Simulation summary

Formula	Case	Theory	d(O_ads–Ru_surf), shortest [Å]	Length of the longest C-H bond within the adsorbed species [Å]	C-C bond length of the adsorbed species [Å]	r(C–O) within the adsorbate [Å]
CH₃CH₂O on the (0001) face of ruthenium precovered by 1,3-cyclohexadiene at 1.9 per nm²	1.59 nm² cell, chd: 1,3-cyclohexadiene	rev-vdW-DF2	2.18	1.11	1.52	1.43